DFT results

Calculations on the gas-phase reaction SbPh3 → SbPh2 + Ph with PBE0-D3(BJ) yield a R(Sb-C_LG) in the reactant, LG = leaving group of 2.147 Å, a total WMBO to the leaving ligand of 0.90, a compliance-based force constant of the bond that breaks of 218 N/m, a sum of Bader atomic charges over the leaving ligand in the reactant of -0.38 e and an electronic dissociation energy to frozen fragments of 304 kJ mol⁻¹.
Calculations on the gas-phase reaction Sb(vinyl)3 → Sb(vinyl)2 + vinyl with PBE0-D3(BJ) yield a R(Sb-C_LG) in the reactant, LG = leaving group of 2.140 Å, a total WMBO to the leaving ligand of 0.91, a compliance-based force constant of the bond that breaks of 214 N/m, a sum of Bader atomic charges over the leaving ligand in the reactant of -0.40 e and an electronic dissociation energy to frozen fragments of 297 kJ mol⁻¹.
Calculations on the gas-phase reaction Sb(iPr)3 → Sb(iPr)2 + iPr with PBE0-D3(BJ) yield a R(Sb-C_LG) in the reactant, LG = leaving group of 2.191 Å, a total WMBO to the leaving ligand of 0.90, a compliance-based force constant of the bond that breaks of 183 N/m, a sum of Bader atomic charges over the leaving ligand in the reactant of -0.33 e and an electronic dissociation energy to frozen fragments of 259 kJ mol⁻¹.
With PBE0-D3(BJ), we obtain for the gas-phase reaction SbMe3 → SbMe2 + Me a R(Sb-C_LG) in the reactant, LG = leaving group of 2.156 Å, a total WMBO to the leaving ligand of 0.95, a compliance-based force constant of the bond that breaks of 210 N/m, a sum of Bader atomic charges over the leaving ligand in the reactant of -0.36 e and an electronic dissociation energy to frozen fragments of 290 kJ mol⁻¹.
With PBE0-D3(BJ), we obtain for the gas-phase reaction Sb(iBu)3 → Sb(iBu)2 + iBu a R(Sb-C_LG) in the reactant, LG = leaving group of 2.180 Å, a total WMBO to the leaving ligand of 0.92, a compliance-based force constant of the bond that breaks of 190 N/m, a sum of Bader atomic charges over the leaving ligand in the reactant of -0.34 e and an electronic dissociation energy to frozen fragments of 279 kJ mol⁻¹.